ordered AlSb0.75As0.25 [P-43m], substitutional Ta impurity at the Al site (Ta_Al), atomically ordered alloy / r²SCAN+rVV10 / nearest-neighbour distance dNN of Ta (neighbour: As), charge +2 2.54 Å / tantalum displacement from the lattice site in the +2 charge state 0.08 Å / nearest-neighbour distance dNN of Ta (neighbour: As), charge +1 2.55 Å / tantalum displacement from the lattice site in the +1 charge state 0.11 Å / nearest-neighbour distance dNN of Ta (neighbour: As), charge 0 2.57 Å / tantalum displacement from the lattice site in the 0 charge state 0.09 Å
beta-Ga2O3 (010) (clean surface), surface Ga atom (bonded to 5 O, and to O of the adsorbate; 1.6 Å below the adsorbate-free surface's top heavy atom) beside intact adsorbed HCOOH, θ = 0.73 nm⁻² / HSE06 ΔSCF on r²SCAN+rVV10 geometries (remark: its lab check passed, but had no case like this; the surface is metastable, as it has a lower form; its calibration, in a metal, may not carry over; at best metastable, as a reacted form is lower; a bond of the surface opens) / Ga 2p3/2 binding energy (referenced to the vacuum level of the adsorbate-free surface, calibrated to one measured line) 1123.28 eV